First-principles data

We ran r²SCAN ΔSCF on r²SCAN+rVV10 geometries on a C atom (in C2H5S; bonded to 2 H, C and S) of the adsorbed product of the step OH* + EtSH → SEt* + H2O on hydroxylated monoclinic HfO2(-111), with 2.3 terminal OH and 2.3 bridging OH per nm² (coverage 0.76 per nm²) (remark: not checked against measurements; the product may have lower forms) and found that its core-level C 1s binding-energy shift (relative to C bonded to 2 H, C and S in gaseous EtSH) is -1.83 eV, its initial-state part of the C 1s shift (relative to C bonded to 2 H, C and S in gaseous EtSH) is -0.27 eV and its final-state (screening) part of the C 1s shift (relative to C bonded to 2 H, C and S in gaseous EtSH) is -1.56 eV. When the reaction O-SiHCl2* + H → O-SiCl2* + H2 (hydrogen abstraction by a radical; following O-H* + SiHCl3 → O-SiHCl2* + HCl; the grafted Si is bonded to one O of the surface) on α-cristobalite SiO2(101) with 4.9 single silanols per nm² (1.63 nm² cell) is calculated with r²SCAN+rVV10, the H-H distance at the transition state (a bond that the reaction forms) is 1.40 Å, the Si-H distance at the transition state (a bond that the reaction breaks) is 1.52 Å and the lower bound on the transition state's imaginary frequency is 235 cm-1.